Simulation summary

## zinc-blende gallium(III) arsenide, B substitutional on Ga paired with a vacancy on the As sublattice, charge 0, spin 1/2, about Cs symmetry, nucleus: As with 4 Ga at 2.45 to 2.46 Å, 5.87 Å from the atom with the most spin
HSE06 results
remark: this charge is never the stable one
arsenic-75 quadrupolar coupling constant CQ: 9.18 MHz
ηQ: 0.10
Voronoi atomic spin population ρ: 0.020 electrons
atomic s spin population ρs (PAW sphere): 0.003 electrons
Np↑ − Np↓ in the atom's PAW sphere: 0.009 electrons